compound  space group  system  theory  remark  result
Cs2Hg2PtBr8  C2/m  -  r²SCAN+rVV10  -  abs(C_Q) for Hg 437 MHz; highest ν_NQR(Hg) 221 MHz
rhombohedral lanthanum aluminium oxide  R-3c  substitutional F impurity at the O site adjacent to a substitutional N impurity at the O site  r2SCAN  the host may rearrange around F_O–N_O(+3)  (+4/+3) charge transition level above the VBM 0.13 eV
CsCa(N3)3·H2O  P-1  H vacancy, Wyckoff position 2i (0.03, 0.54, 0.31)  HSE06  further charges may be stable  (+1/−1) charge transition level above the VBM 1.36 eV; (+1/−1) charge transition level below the CBM 4.05 eV
HgIn4P4S  R3m  p-type carriers  HSE06 with spin–orbit coupling  -  maximum power factor divided by relaxation time at 600 K with a Seebeck coefficient magnitude of at least 100 μV/K 23 ×10¹⁰ W/(m K² s)
HgAu2Te2  C2/m  -  r²SCAN+rVV10  -  Hg-site V_zz -45.1 ×10²¹ V/m²; quadrupole asymmetry parameter for mercury 0.29; abs(C_Q) for Hg 422 MHz; highest ν_NQR(Hg) 214 MHz; Au-site V_zz -45.9 ×10²¹ V/m²; quadrupole asymmetry parameter for gold 0.18
LaIr5 on top of 4H-SiC(0001)  -  -  r2SCAN  -  interfacial energy -0.35 J m⁻²
PdSe2(001) grown on Te(10-10)  -  -  r²SCAN+rVV10 with HSE06 band edges  this method missed its lab check  conduction band offset (PdSe2 relative to Te) -0.20 eV
TaAuAl2  P4/mmm  recoil-free γ-ray resonance absorption by gold-197  r2SCAN  -  quadrupole splitting ΔE_Q of Au 3.09 mm/s; Au-site V_zz 29.2 ×10²¹ V/m²; quadrupole asymmetry parameter for gold 0.00
YIrSn  Pnma  -  r2SCAN  -  Ir-site V_zz 25.5 ×10²¹ V/m²; quadrupole asymmetry parameter for iridium 0.45; abs(C_Q) for Ir 503 MHz; highest ν_NQR(Ir) 260 MHz
CePd2Al2  P4/nmm  -  r2SCAN  -  lowest plasmon energy ħω_pl 12.32 eV
TiCrSi  Pnma  -  r²SCAN with spin–orbit coupling  -  chromium orbital moment m_orb for S ∥ a -0.010 μB; Cr orbital moment for magnetization along the c axis -0.012 μB
CaAs2O6  P-31m  C on O's site  r²SCAN with HSE06 band edges  further charges may be stable  (0/−1) charge transition level below the CBM 1.32 eV
YTiO3  Cc  -  r²SCAN+U shifted to the HSE06 gap  -  threshold energy for direct absorption of 10 per micrometer 2.45 eV
MoFeAl  I4mm  -  r²SCAN with spin–orbit coupling  -  magnetic anisotropy energy density 0.24 MJ/m³; magnetic anisotropy energy (MAE) 0.060 meV per magnetic atom
LiMg2InSe4  Pmn21  Mn on Mg's site, in the growth that favours it most  r²SCAN+rVV10 with HSE06 band edges  -  defect formation energy at the valence band maximum (q = +3) 0.56 eV; defect formation energy at the valence band maximum (q = +2) -0.06 eV; defect formation energy at the valence band maximum (q = +1) -0.28 eV; defect formation energy at the valence band maximum (q = 0) 0.07 eV
Y2CoAuAl4  Amm2  recoil-free γ-ray resonance absorption by gold-197  r2SCAN  -  quadrupole splitting ΔE_Q of Au 1.66 mm/s; Au-site V_zz 15.4 ×10²¹ V/m²; quadrupole asymmetry parameter for gold 0.30